Simulation summary

When the C2H7GdO8S(01-1) surface (space group P-1) (top layer H (out of HO), then H (out of GdC2H2O2), O, O, H, H, H, GdC2HO2 (out of GdC2H2O2), O (out of HO) and O) is calculated with r2SCAN+rVV10, the outward displacement of the outermost H atoms relative to the slab centre is -0.38 Å.
We ran r2SCAN with HSE06 band edges on substitutional C on the P site in Ge2P2Sr (space group P42mc) (growth conditions giving the lowest defect formation energy) and found that its midgap formation energy is 2.84 eV.
We ran r2SCAN with HSE06 band edges on substitutional Co on the Ti site in Ca2O8Ti3 (space group C2/m) (position 2a, x/a = 0, y/b = 0, z/c = 0) (remark: further charges may be stable) and found that its number of unpaired electrons (q = +1) is 2, its number of unpaired electrons (q = 0) is 1, its number of unpaired electrons (q = -1) is 0.00 and its number of unpaired electrons (q = -2) is 3.
We ran r2SCAN with HSE06 band edges on a P interstitial in zirconia (space group Pca21) and found that its transition level ε(−/3−) measured from the VBM is 4.06 eV and its transition level ε(−/3−) measured down from the CBM is 1.43 eV.
We ran r2SCAN with HSE06 band edges on a H interstitial in CLaO (space group C2/m) (growth conditions giving the lowest defect formation energy) and found that its ΔE_f(q = +1) with the Fermi energy at the VBM is -1.49 eV and its ΔE_f(q = -1) with the Fermi energy at the VBM is 4.38 eV.
When a H–Ga defect pair (H_i–Ga_Ti) in rutile (titanium dioxide) is calculated with hybrid DFT (HSE06) (remark: sensitive to the host's soft mode; shallow levels aren't counted), the highest stable charge state q_max is 0 e and the lowest charge at which the defect is stable is -1 e.
We ran r2SCAN+rVV10 on a dilute S solute in α-tin monoxide (remark: it replaces O; with a chemical potential of -2.93 eV for the replaced atom) and found that its solution energy E_sol (elemental solute reference) is 0.62 eV.
We ran DFT (r2SCAN) on a vacancy–Na defect pair (V_Cu–Na_Cu) in cuprous oxide (space group Pn-3m) and found that its pair binding energy for Na_Cu⁰ + V_Cu⁻ -> (Na_Cu-V_Cu)⁻ (energy cost of separating the pair) is 0.91 eV.
We ran r2SCAN with HSE06 band edges on interstitial H in β-Ge3N4 (space group P63/m) (in the growth that favours it most) and found that its ΔE_f(q = +1) with the Fermi energy at the VBM is -1.18 eV and its ΔE_f(q = -1) with the Fermi energy at the VBM is 5.16 eV.
We ran hybrid DFT (HSE06) on a random alloy of As2Te1.111Se1.889 (space group C2/m) and found that its calculated band gap including spin-orbit coupling is 0.89 eV, its calculated minimum vertical gap between the valence and conduction bands is 1.02 eV and its calculated bowing constant of the band gap is 0.15 eV.
We ran DFT (r2SCAN) on the (001) surface of Ca2LaRh (space group Cmcm) (ending in Ca over LaRh) and found that its mean of the two principal surface stresses (tension positive) is 0.7 N/m.
When a native Ba interstitial in barium tungstate (space group P21/c) is calculated with r2SCAN with HSE06 band edges (remark: further charges may be stable), the zero-phonon line for hole capture in charge state +1 is 3.85 eV, the relaxation energy E_rel (hole capture, initial charge +1) is 0.92 eV, the mean phonon energy E_ph for capture of a hole by the +1 charge state is 78 meV, the Huang–Rhys factor (lower bound) for hole capture in the +1 charge state is 11.8, the crossing-point barrier for nonradiative multiphonon hole capture by the center in charge state +1 is 2.34 eV and the emission peak energy for radiative hole capture in charge state +1 is 2.93 eV.